Cd2HgF6 [P-3m1], +3% biaxial strain in the (0001) plane, other dimensions held; MACE-MPA-0 (machine-learned potential); energy relative to the unstrained cell 13.66 meV/atom; mean in-plane stress, positive in tension 4.698 GPa